Co (P63/mmc, no. 194), interstitial S atom, ferromagnetic phase, S at its ground-state site, 7 Co in its first shell, S2 gas as the sulfur source
functional: RPBE
remark: not checked against measurements
energy of solution ΔE_sol (ZPE not included): 2.00 eV
ZPE-corrected solution energy: 2.05 eV